compound  symmetry  case  functional  longest B–X distance (X = first-shell neighbor) [angstrom]  change in cell volume [%]
AlB2N3  Imm2  at a pressure of 10 GPa  r²SCAN  1.619  -3.025